Computed values

r2SCAN predicts that C diffusion along the Σ7 (111) twist grain boundary in fcc Cu (remark: this method missed its lab check) has a ΔE for moving the solute from its most stable bulk Cu site to the segregation site (negative = downhill) of -0.58 eV.